Computed values

formula	space group	functional	remark	excess enthalpy over a mechanical mixture of Fm$\bar{3}$m NbC and Fm$\bar{3}$m CrC [meV per atom]
NbCr$_3$C$_4$	#221	AM05	doubtful: it includes the strain energy of another functional's geometry	132.0
NbCrC$_2$	#123	LDA (VWN)	doubtful: it includes the strain energy of another functional's geometry	150.1
Nb$_3$CrC$_4$	#221	HISS	doubtful	-49.92